calcite-type InBO3; fully quasi-harmonic phonons in HSE06 (with r²SCAN's k-mesh correction); α_V/3 (300 K, full QHA, HSE06) 5.2 10⁻⁶/K
BaAg35 [#187]; r²SCAN; magnetic moment 0.00 μ_B/atom
Cu3SiSe4 [I-42m]; r²SCAN+rVV10; magnetic moment 0.00 μ_B/atom
Zr6TlAl6C9Sb2 [R-3m], no spin; r²SCAN+rVV10; formation energy from the elements -0.62 eV atom⁻¹
Ti5Si4 [P41212], interstitial N; r²SCAN; single-atom nitrogen binding energy in the host 1.02 eV; effective volume of one added nitrogen atom 6.3 Å^3; ΔM_tot of the cell on adding one N atom 0.00 Bohr magnetons
LaCoGa [#129]; r²SCAN; largest local moment 1.47 Bohr magnetons; magnetic polarization J 0.00 T; absolute DOS spin polarization at E_F 0.00 %; FM stabilisation energy against the most favourable competing order -34 meV per magnetic atom
BaSb2O6 [#162]; r²SCAN; mass per unit volume 5.56 g/cm³; formation energy ΔE_cp relative to the most competing phases -155 meV atom⁻¹; cohesive energy of the solid 4.76 eV atom⁻¹
Zn8Ti12N9 [#147]; r²SCAN; magnetic moment 0.00 μ_B/atom
Hf3Sn5O16 [C2]; G0W0 with the Bethe-Salpeter equation (from r²SCAN); calculated optical gap E_opt from G_0W_0 plus the Bethe-Salpeter equation 4.83 eV; energy of the lowest-lying direct excitonic state at the G₀W₀+BSE level 4.90 eV; calculated excitonic binding energy entering the optical bandgap 0.28 eV
ScRe3N6(0001) surface [#182]; r²SCAN; ionization potential (IP) 2.17 eV
InGaTa4Te4 [#12]; r²SCAN, from the elastic constants; polycrystalline longitudinal sound velocity 2.42 km/s; polycrystalline shear wave velocity v_s 1.37 km/s; θ_D from the elastic constants C_ij 132 K
Ta11TcGe24 [#5]; r²SCAN; bulk modulus 154 GPa